Calculations on NSe2 (P1) with r2SCAN+rVV10 yield an energy separation between the two highest valence bands of 1.31 eV.